crystal & symmetry & case & functional & remark & result \\
\hline
Mo3Si & Pm-3n & dissolved In, rich limits set by the pure elements or spontaneous vacancies, ignoring other compounds & r²SCAN & not checked against measurements & equilibrium E_a for interstitial diffusion from the ground-state site, Mo-rich 10.03 eV; equilibrium E_a for interstitial diffusion from the ground-state site, Si-rich 8.71 eV \\
Ni3Si & Pm-3m & dissolved Au, rich limits set by the pure elements or spontaneous vacancies, ignoring other compounds & optB86b-vdW on r2SCAN geometries & not checked against measurements & equilibrium E_a for interstitial diffusion from the ground-state site, Ni-rich 4.72 eV; equilibrium E_a for interstitial diffusion from the ground-state site, Si-rich 5.10 eV \\
ZrB2 & P6/mmm & Ag in solid solution, Δμ_i ≤ 0 and vacancy E_f ≥ 0 as the only bounds on the rich limits, no limits from other compounds & r²SCAN & not checked against measurements; may not be converged with the cell's size; this route is in doubt & equilibrium E_a for interstitial diffusion from the ground-state site, Zr-rich 9.63 eV; equilibrium E_a for interstitial diffusion from the ground-state site, B-rich 10.82 eV \\
ZrN & Fm-3m & Fe in solid solution, Δμ_i ≤ 0 and vacancy E_f ≥ 0 as the only bounds on the rich limits, no limits from other compounds & optB86b-vdW on r2SCAN geometries & not checked against measurements & equilibrium E_a for interstitial diffusion from the ground-state site, Zr-rich 3.92 eV; equilibrium E_a for interstitial diffusion from the ground-state site, N-rich 5.72 eV \\
V2N & P-31m & Ta in solid solution, Δμ_i ≤ 0 and vacancy E_f ≥ 0 as the only bounds on the rich limits, no limits from other compounds & r²SCAN & not checked against measurements; this route is in doubt & equilibrium E_a for interstitial diffusion from the ground-state site, V-rich 6.99 eV; equilibrium E_a for interstitial diffusion from the ground-state site, N-rich 8.63 eV \\
VN & P-6m2 & Mg in solid solution, Δμ_i ≤ 0 and vacancy E_f ≥ 0 as the only bounds on the rich limits, no limits from other compounds & optB86b-vdW on r2SCAN geometries & not checked against measurements; a structure wasn't relaxed in its final electronic state & equilibrium E_a for interstitial diffusion from the ground-state site, V-rich 8.38 eV; equilibrium E_a for interstitial diffusion from the ground-state site, N-rich 11.11 eV \\
TiB2 & P6/mmm & dissolved In, rich limits set by the pure elements or spontaneous vacancies, ignoring other compounds & r²SCAN & not checked against measurements; may not be converged with the cell's size; this route is in doubt & equilibrium E_a for interstitial diffusion from the ground-state site, Ti-rich 10.38 eV; equilibrium E_a for interstitial diffusion from the ground-state site, B-rich 13.74 eV \\
RuSi & Pm-3m & Fe in solid solution, Δμ_i ≤ 0 and vacancy E_f ≥ 0 as the only bounds on the rich limits, no limits from other compounds & RPBE on r2SCAN geometries & not checked against measurements & equilibrium E_a for interstitial diffusion from the ground-state site, Ru-rich 5.70 eV; equilibrium E_a for interstitial diffusion from the ground-state site, Si-rich 6.17 eV \\
WC & P-6m2 & dissolved Pd, rich limits set by the pure elements or spontaneous vacancies, ignoring other compounds & RPBE on r2SCAN geometries & not checked against measurements & equilibrium E_a for interstitial diffusion from the ground-state site, W-rich 9.23 eV; equilibrium E_a for interstitial diffusion from the ground-state site, C-rich 9.64 eV \\
ZrSi2 & Cmcm & dissolved Ta, rich limits set by the pure elements or spontaneous vacancies, ignoring other compounds & RPBE on r2SCAN geometries & not checked against measurements & equilibrium E_a for interstitial diffusion from the ground-state site, Zr-rich 3.82 eV; equilibrium E_a for interstitial diffusion from the ground-state site, Si-rich 5.22 eV \\
HfC & Fm-3m & Rh in solid solution, Δμ_i ≤ 0 and vacancy E_f ≥ 0 as the only bounds on the rich limits, no limits from other compounds & r²SCAN & not checked against measurements & equilibrium E_a for interstitial diffusion from the ground-state site, Hf-rich 5.47 eV; equilibrium E_a for interstitial diffusion from the ground-state site, C-rich 6.64 eV \\
NbC & Fm-3m & Ga in solid solution, Δμ_i ≤ 0 and vacancy E_f ≥ 0 as the only bounds on the rich limits, no limits from other compounds & optB86b-vdW on r2SCAN geometries & not checked against measurements; this route is in doubt & equilibrium E_a for interstitial diffusion from the ground-state site, Nb-rich 7.34 eV; equilibrium E_a for interstitial diffusion from the ground-state site, C-rich 7.46 eV \\
RhSi & Pnma & Re in solid solution, Δμ_i ≤ 0 and vacancy E_f ≥ 0 as the only bounds on the rich limits, no limits from other compounds & PBEsol on r2SCAN geometries & not checked against measurements & equilibrium E_a for interstitial diffusion from the ground-state site, Rh-rich 3.95 eV; equilibrium E_a for interstitial diffusion from the ground-state site, Si-rich 5.72 eV \\
MoP & P-6m2 & Cr in solid solution, Δμ_i ≤ 0 and vacancy E_f ≥ 0 as the only bounds on the rich limits, no limits from other compounds & r²SCAN & not checked against measurements & equilibrium E_a for interstitial diffusion from the ground-state site, Mo-rich 5.16 eV; equilibrium E_a for interstitial diffusion from the ground-state site, P-rich 6.57 eV \\
NbN & P-6m2 & Fe in solid solution, Δμ_i ≤ 0 and vacancy E_f ≥ 0 as the only bounds on the rich limits, no limits from other compounds & r²SCAN & not checked against measurements & equilibrium E_a for interstitial diffusion from the ground-state site, Nb-rich 7.16 eV; equilibrium E_a for interstitial diffusion from the ground-state site, N-rich 9.82 eV \\
WSi2 & I4/mmm & Fe in solid solution, Δμ_i ≤ 0 and vacancy E_f ≥ 0 as the only bounds on the rich limits, no limits from other compounds & optB86b-vdW on r2SCAN geometries & not checked against measurements; may not be converged with the cell's size; this route is in doubt & equilibrium E_a for interstitial diffusion from the ground-state site, W-rich 4.97 eV; equilibrium E_a for interstitial diffusion from the ground-state site, Si-rich 5.90 eV \\
Zr & P6_3/mmc & Fe in solid solution & optB86b-vdW on r2SCAN geometries & the same calculation in r2SCAN missed its lab check & equilibrium E_a for interstitial diffusion, from the ground-state site 0.37 eV \\
W & Pm-3n & Si in solid solution & r²SCAN & this method missed its lab check & equilibrium E_a for interstitial diffusion, from the ground-state site 5.38 eV \\
TiSi & Pnma & Ni in solid solution, Δμ_i ≤ 0 and vacancy E_f ≥ 0 as the only bounds on the rich limits, no limits from other compounds & PBEsol on r2SCAN geometries & not checked against measurements & equilibrium E_a for interstitial diffusion from the ground-state site, Ti-rich 4.11 eV; equilibrium E_a for interstitial diffusion from the ground-state site, Si-rich 2.80 eV \\
IrSi & Pnma & Na in solid solution, Δμ_i ≤ 0 and vacancy E_f ≥ 0 as the only bounds on the rich limits, no limits from other compounds & r²SCAN & not checked against measurements & equilibrium E_a for interstitial diffusion from the ground-state site, Ir-rich 2.94 eV; equilibrium E_a for interstitial diffusion from the ground-state site, Si-rich 4.22 eV \\
ZrC & Fm-3m & Na in solid solution, Δμ_i ≤ 0 and vacancy E_f ≥ 0 as the only bounds on the rich limits, no limits from other compounds & RPBE on r2SCAN geometries & not checked against measurements & equilibrium E_a for interstitial diffusion from the ground-state site, Zr-rich 3.11 eV; equilibrium E_a for interstitial diffusion from the ground-state site, C-rich 3.99 eV \\
Ni2Si & Pnma & Mo in solid solution, Δμ_i ≤ 0 and vacancy E_f ≥ 0 as the only bounds on the rich limits, no limits from other compounds & optB86b-vdW on r2SCAN geometries & not checked against measurements; this route is in doubt & equilibrium E_a for interstitial diffusion from the ground-state site, Ni-rich 4.61 eV; equilibrium E_a for interstitial diffusion from the ground-state site, Si-rich 5.42 eV \\
Ta & P4_2/mnm & Ag in solid solution & RPBE on r2SCAN geometries & the same calculation in r2SCAN missed its lab check; this route is in doubt & equilibrium E_a for interstitial diffusion, from the ground-state site 4.58 eV \\
Mo2C & Pbcn & dissolved Sn, rich limits set by the pure elements or spontaneous vacancies, ignoring other compounds & r²SCAN & not checked against measurements & equilibrium E_a for interstitial diffusion from the ground-state site, Mo-rich 5.31 eV; equilibrium E_a for interstitial diffusion from the ground-state site, C-rich 5.56 eV \\